{"formula": "Li2NiAlO4", "sg": "C2/m", "case": "+1.5% biaxial strain in the (001) plane", "xc": "PBE", "magnetization M [μB/atom]": 0.12}
{"formula": "Ti4Al3C6", "sg": "P63/mmc", "case": "on the lattice of Zr4Al3C6", "xc": "PBEsol", "electronic DOS in a window of about ±0.4 eV centered on the Fermi energy [states/eV per atom]": 0.146}